First-principles data

bare RuAl(110), Ru atom (bonded to 4 C, and to 2 Ru and 2 Al of the surface) of intact adsorbed (benzene)(1,3-cyclohexadiene)ruthenium, coverage 1.00 per nm² by PBEsol ΔSCF on r²SCAN+rVV10 geometries (remark: not checked against measurements; partly dissociated, with a bond stretched by over 18%; at best metastable, as a reacted form is lower; less sure for a transition metal in a compound) => core-level Ru 3d5/2 binding-energy shift (relative to Ru bonded to 10 C in gaseous Ru(C6H6)(chd), after adding the adsorbate-free surface's work function) -1.11 eV
(101) surface of α-cristobalite SiO2 with a single-silanol density of 4.9 nm⁻², Ru atom (in HORu; bonded to O, and to O of the surface) of the adsorbed product of the step O-Ru(C5H5)* + H2O + H2O → O-Ru(OH)* + CpH + H2O (earlier: RuCp2 binds at O-H and loses Cp as CpH), 0.61 nm⁻² coverage by PBEsol ΔSCF on r²SCAN+rVV10 geometries (remark: not checked against measurements; the product may have lower forms; less sure, as electrons probably drifted into a level that the hole pulls down; about the mean of a spin-split line; functionals disagree widely; less sure for a transition metal in a compound) => core-level Ru 3d5/2 binding-energy shift (relative to Ru bonded to 10 C in gaseous RuCp2) 2.05 eV
clean Mo(110) surface, Ru atom (bonded to 6 C, and to 4 Mo of the surface) of intact adsorbed Ru(EtCp)2, 0.89 nm⁻² coverage by r²SCAN ΔSCF on r²SCAN+rVV10 geometries (remark: not checked against measurements; partly dissociated, with a bond stretched by over 18%; less sure for a transition metal in a compound) => core-level Ru 3d5/2 binding-energy shift (relative to Ru bonded to 10 C in gaseous Ru(EtCp)2, after adding the adsorbate-free surface's work function) -0.93 eV, initial-state part of the Ru 3d5/2 shift (relative to Ru bonded to 10 C in gaseous Ru(EtCp)2, after adding the adsorbate-free surface's work function) 1.90 eV
amorphous HfO2 bearing 6.7 OH groups per square nanometer, Ru atom (in a molecule with no bond to the surface; bonded to 10 C) of intact adsorbed Ru(EtCp)2, 0.84 nm⁻² coverage by r²SCAN ΔSCF on r²SCAN+rVV10 geometries (remark: not checked against measurements; one small patch, and a learned potential made the glass; less sure for a transition metal in a compound) => core-level Ru 3d5/2 binding-energy shift (relative to Ru bonded to 10 C in gaseous Ru(EtCp)2) -0.58 eV, initial-state part of the Ru 3d5/2 shift (relative to Ru bonded to 10 C in gaseous Ru(EtCp)2) 0.35 eV, final-state (screening) part of the Ru 3d5/2 shift (relative to Ru bonded to 10 C in gaseous Ru(EtCp)2) -0.93 eV